[LDA] SnInNi2 (#187) (remark: doubtful): mixing enthalpy with respect to P63/mmc NiSn and P63/mmc NiIn = -9.179 meV/atom